MACE-MPA-0 (machine-learned potential) gives In5N2P2As in R3m a bulk modulus of 69 GPa. PET-OMAD-S (machine-learned potential) gives LaYAl2In2 in P-3m1, No. 164 a bulk modulus of 60 GPa. rVV10 gives Zr2WS2Se4 in P3m1, No. 156 a bulk modulus of 39 GPa. DFT-PBEsol predicts that HfTi2MoN4 in P3m1, No. 156 has a bulk modulus of 301 GPa. MACE-MPA-0 (machine-learned potential) predicts that MgLaGe2 in P4/mmm, No. 123 has a bulk modulus of 54 GPa. PET-OMat-S (machine-learned potential) predicts that GdCuMnGe2 in I-4m2 has a bulk modulus of 87 GPa. DFT-PBEsol gives SbInSe3 in P21/m a bulk modulus of 31 GPa. DFT-PBEsol predicts that InAl4Sb4As in Cm, No. 8 has a bulk modulus of 54 GPa. DFT (LDA) predicts that ScTeH in P-6m2 has a bulk modulus of 91 GPa. PET-MAD-S 1.6 (machine-learned potential) predicts that LaCdSi2 in P-3m1, No. 164 has a bulk modulus of 69 GPa. PET-OMAD-S (machine-learned potential) predicts that MgZnGaAl2 in I4mm, No. 107 has a bulk modulus of 63 GPa. PET-OMat-S (machine-learned potential) predicts that CaTi2Pt2 in I4/mmm has a bulk modulus of 108 GPa.